When Mg4Zn3O7 in R3m (-4.5% equibiaxial strain in (11-20)) is calculated with CHGNet 0.3.0 (machine-learned potential), the energy relative to the unstrained cell is 36.23 meV/atom and the mean in-plane stress, positive in tension is -13.77 GPa. We ran PET-MAD-S 1.6 (machine-learned potential) on TaNb2Mo3 in P2/m (-1.5% equibiaxial strain in (001)) and found that its energy relative to the unstrained cell is 4.945 meV/atom and its mean in-plane stress, positive in tension is -3.120 GPa. When Cd2ZnS2Te in P3m1 (+0.75% uniaxial strain along [1-100]) is calculated with r2SCAN, the energy relative to the unstrained cell is 0.189 meV/atom and the uniaxial stress, positive in tension is 0.358 GPa. We ran LDA on CdNb2O6 in C2/m (-2.4% biaxial strain in the (001) plane) and found that its energy relative to the unstrained cell is 11.22 meV/atom and its mean in-plane stress, positive in tension is -5.863 GPa. We ran SevenNet-l3i5 (machine-learned potential) on beta-HgS in F-43m (+1.2% uniaxial strain along [110]) and found that its energy relative to the unstrained cell is 0.471 meV/atom and its uniaxial stress, positive in tension is 0.467 GPa. When InGaAlSb3 in Cm (under uniaxial strain of +3% in the [001] direction) is calculated with r2SCAN, the energy relative to the unstrained cell is 4.836 meV/atom and the uniaxial stress, positive in tension is 1.708 GPa. When Co5Ni3Pt2 in Amm2 (strained +6.75% in shear between [010] and [001]) is calculated with EAM (force field), the energy relative to the unstrained cell is 8.524 meV/atom and the shear stress is 3.549 GPa. When cubic ScF3 (uniaxial strain ∥ [110]: -3%, transverse dimensions constant) is calculated with PBEsol, the energy relative to the unstrained cell is 8.470 meV/atom and the uniaxial stress, positive in tension is -4.954 GPa. We ran PBEsol on RuCo2Ni in Cm (+3% equibiaxial strain in (010)) (remark: doubtful) and found that its energy relative to the unstrained cell is 25.10 meV/atom. When TiMoN2 in P63/mmc (strained +2.25% in shear between [1-100] and [0001]) is calculated with PET-OMat-S (machine-learned potential), the energy relative to the unstrained cell is 3.155 meV/atom and the shear stress is 4.523 GPa. When Ge2STe in R3m (-1.5% equibiaxial strain in (0001)) is calculated with optB86b-vdW, the energy relative to the unstrained cell is 3.451 meV/atom and the mean in-plane stress, positive in tension is -1.544 GPa. We ran PET-OMat-S (machine-learned potential) on Ti2Co in I4/mmm (under uniaxial strain of -1.2% in the [110] direction) and found that its energy relative to the unstrained cell is 0.963 meV/atom and its uniaxial stress, positive in tension is -1.789 GPa. We ran MEAM (force field) on CrNi3 in Pmmm (+1% equibiaxial strain in (001)) and found that its energy relative to the unstrained cell is 2.387 meV/atom and its mean in-plane stress, positive in tension is 3.370 GPa. We ran HSE06+D3 on C4H8N2O2Se in P-1 (+1% biaxial strain in the (010) plane, other dimensions held) (remark: doubtful: the result may have an error that comes from the set-up or the analysis) and found that its energy relative to the unstrained cell is -0.172 meV/atom. We ran PET-OMat-S (machine-learned potential) on Au3InBi in P3m1 (+1% equibiaxial strain in (0001)) and found that its energy relative to the unstrained cell is 0.985 meV/atom and its mean in-plane stress, positive in tension is 0.636 GPa. When AlGa3Te3Se in Cm (+1% biaxial strain parallel to (001), zero out-of-plane strain) is calculated with r²SCAN+D3(BJ), the energy relative to the unstrained cell is 1.777 meV/atom and the mean in-plane stress, positive in tension is 1.046 GPa. We ran PBEsol on TaNbAs2 in Imm2 (+2.4% equibiaxial strain in (001)) and found that its energy relative to the unstrained cell is 19.57 meV/atom and its mean in-plane stress, positive in tension is 7.391 GPa. When Zn7HgSe7Te in P3m1 (under uniaxial strain of -1% in the [0001] direction) is calculated with Stillinger-Weber (force field), the energy relative to the unstrained cell is 0.582 meV/atom and the uniaxial stress, positive in tension is -0.768 GPa. When pyrite-type PbO2 in Pa-3 (+0.5% equibiaxial strain in (001)) is calculated with r2SCAN, the energy relative to the unstrained cell is 0.338 meV/atom and the mean in-plane stress, positive in tension is 1.061 GPa. When ScAl6GaN8 in P3m1 (under uniaxial strain of +1.2% in the [0001] direction) is calculated with MACE-MPA-0+D3(BJ) (machine-learned potential), the energy relative to the unstrained cell is 1.238 meV/atom and the uniaxial stress, positive in tension is 3.072 GPa. We ran MEAM (force field) on VPd5 in Cmmm (-0.8% equibiaxial strain in (100)) and found that its energy relative to the unstrained cell is 1.100 meV/atom and its mean in-plane stress, positive in tension is -1.508 GPa. We ran vdW-DF-cx on In3S4 in Cmmm (under uniaxial strain of -3% in the [010] direction) (remark: doubtful) and found that its energy relative to the unstrained cell is 7.172 meV/atom. When HfFe5 in F-43m (+2% biaxial strain parallel to (001), zero out-of-plane strain) is calculated with LDA, the energy relative to the unstrained cell is 13.30 meV/atom and the mean in-plane stress, positive in tension is 8.678 GPa. When L12 TiPd3 in Pm-3m (-2.4% equibiaxial strain in (111)) is calculated with HSE06, the energy relative to the unstrained cell is 22.84 meV/atom and the mean in-plane stress, positive in tension is -10.97 GPa.